{"formula": "Sc4C3(110) [I-43d]/In4Sn3O12(001) [P-1] stack", "xc": "r²SCAN+rVV10 with HSE06 band edges", "valence band offset of Sc4C3 with respect to In4Sn3O12 [eV]": 3.38, "conduction band offset of Sc4C3 with respect to In4Sn3O12 [eV]": 1.57}